Calculated properties

intermetallic BaSn3 (P63/mmc, #194)
functional: r²SCAN
formation energy: -0.5 eV/atom
observed: formation enthalpy = -46.5 kcal/mol (298 K)